{"formula": "InGaZnO4", "sg": "P2/m", "case": "interstitial Ga, with its cations ordered, in its lowest form at each charge", "xc": "DD-r2SCAN", "remark": "the same atoms are lower as another defect; not checked against measurements", "transition level above valence band (+3/+1) [eV]": 3.48, "pressure coefficient of the transition level's height above the valence band (+3/+1) [meV/GPa]": 7, "pressure coefficient of the transition level's depth below the conduction band (+3/+1) [meV/GPa]": 16}
{"formula": "amorphous SiO2 with 4.1 F per nm²", "case": "etch step (*O)SiF3 + HF(g) + HF(g) → *OH + HF(g) + SiF4(g) (HF breaking the last Si-O back bond, with a second HF as the proton's relay; once the site has reacted with 1 HF), at the Si that starts bonded to F at 1.56, F at 1.57, F at 1.57 and O at 1.61 Å, whose 1.61 Å bond breaks, 1.45 nm² cell", "xc": "HSE06-D3(BJ)//r2SCAN+rVV10 with a ωB97M-V cluster correction", "remark": "r2SCAN+rVV10 missed its lab check on barriers; one patch of a glass that a learned potential made; one site of one small amorphous model; the surface is metastable, as it has a lower form", "activation barrier (from the adsorbed state) [eV]": 0.87, "transition-state energy (relative to the separated reactants) [eV]": 0.25, "reverse barrier (from the adsorbed products) [eV]": 1.10, "overall barrier (largest rise from any state to a later one, desorption included) [eV]": 0.87}
{"formula": "Si(100)-(2×1):OH,H (one pair per dimer, OH confined to one side of the dimer row)", "case": "reaction Si-H* + SiMe3(NMe2) → Si-SiMe3* + HNMe2 (SiMe3(NMe2) = (dimethylamino)trimethylsilane), 1.18 nm² supercell, gas pressure 10 Pa", "xc": "transition-state theory on rev-vdW-DF2//r2SCAN+rVV10", "remark": "this method missed its lab check on sticking probabilities; with estimated vibrations", "log10 of the net rate per site in s⁻¹, ignoring competing reactions (150 °C)": -12.0, "log10 of the net rate per site in s⁻¹, ignoring competing reactions (250 °C)": -10.2, "log10 of the net rate per site in s⁻¹, ignoring competing reactions (350 °C)": -8.9, "log10 of the net rate per site in s⁻¹, ignoring competing reactions (450 °C)": -8.0}
{"formula": "C2H6 on a β-Si3N4(0001) substrate with OH and NH areal densities of 6.0 and 6.0 nm⁻², respectively", "case": "non-dissociative adsorption, θ = 0.67 nm⁻²", "xc": "ωB97M-V//r2SCAN+rVV10", "remark": "not checked against measurements; the surface is metastable, as it has a lower form", "adsorption energy (negative if bound) [eV]": -0.29}
{"formula": "loss of one O atom from adsorbed MoOBr3 to the Mo(111) surface, leaving MoBr3* and O*", "xc": "optB88-vdW//rev-vdW-DF2", "remark": "this method puts whole depositions too far uphill", "reaction energy (each species adsorbed separately) [eV]": -1.51}
{"formula": "bare Ru(0001)", "case": "reaction Ru(EtCp)(NC4H4) → C11H12NRu* + H* (by C-H scission; Ru(EtCp)(NC4H4) = (ethylcyclopentadienyl)(pyrrolyl)ruthenium) at a full inhibitor layer of acetic acid (bound by AcOH → C2H3O2* + ½ H2; 7.6 per nm²), less one molecule per cell,, 1.57 nm² cell, gas at 10 Pa", "xc": "transition-state theory on r2SCAN+rVV10", "remark": "not checked against measurements; assumes that the H is carried off; the top may be a constrained point on the way into the layer; with estimated vibrations", "log10 of the net rate per site in s⁻¹, ignoring competing reactions (150 °C)": -12.5, "log10 of the net rate per site in s⁻¹, ignoring competing reactions (250 °C)": -10.4, "log10 of the net rate per site in s⁻¹, ignoring competing reactions (350 °C)": -8.9}
{"formula": "monoclinic hafnium oxide", "case": "Hf-site Cu, μ_tot(q = 0) = 1 μB, μ_tot(q = -1) = 2 μB, q = 0 in a metastable atomic configuration", "xc": "HISS + one-dimensional multiphonon theory with HSE06 coupling", "remark": "the same atoms are lower as another defect; may be a broken-symmetry spin state; the spin is unsure; the host also self-traps holes; other routes probably dominate; such values missed their lab check badly, and real capture can be far faster", "direct multiphonon capture cross-section at 300 K (hole capture at charge -1) [cm²]": 2.8e-15}
{"formula": "ZrO2 in the amorphous state", "case": "reaction Zr-O + H2 → Zr-H + H-O of one molecule with one Zr-O bond, one typical bond, r = 2.02 Å, θ(Zr–O–Zr) = 107°/145° to it, nearest neighbors of attacked Zr: 7 O, of leaving O: 3 Zr", "xc": "transition-state theory on r2SCAN+rVV10", "remark": "not checked against measurements; a learned potential made the glass; other bonds change too; the search is unsure in glasses with a metal; the attacked bond doesn't fully break; no tunnelling or back reaction", "log10 of the rate per bond in s⁻¹ (in equilibrium with the gas at 1 bar, 400 °C)": -11.4, "log10 of the rate per bond in s⁻¹ (in equilibrium with the gas at 1 bar, 900 °C)": -3.8}